First-principles data

[rev-vdW-DF2] reaction AlCpI* → Al(Cp)* + I* on Al/Ir-terminated IrAl(110) (remark: the saddle has no imaginary mode on a rigid slab; close to its periodic image, so may depend on the cell's size): length of the breaking Al-I bond in the transition state = 3.56 Å, net Bader charge on the adsorbate in the activated complex = 0.41 e, ZPE correction to the forward barrier = -0.01 eV
[rev-vdW-DF2] *AlHI → *AlH + *I on the Al/Ni-terminated NiAl(110) facet: length of the breaking Al-I bond in the transition state = 2.85 Å, ν‡ (magnitude of the imaginary frequency, fixed slab) = 14 cm-1, net Bader charge on the adsorbate in the activated complex = 0.38 e, ZPE correction to the forward barrier = -0.01 eV